Simulation summary

Crystal; Symmetry; Case; Functional; Remark; Rh-rich equilibrium activation enthalpy of diffusion via V_Rh, with its most stable site as the zero of energy [eV]; Activation energy for Rh-vacancy-mediated diffusion at equilibrium under Al-rich conditions, referenced to the most stable site [eV]
RhAl; Pm-3m, cubic; Mn solute, element-rich limits at μ_i = μ_i(pure element) or where a vacancy formation energy reaches zero, other compounds neglected; optB86b-vdW on r2SCAN geometries; "the same calculation in r2SCAN missed its lab check; this route is in doubt"; 6.96; 3.25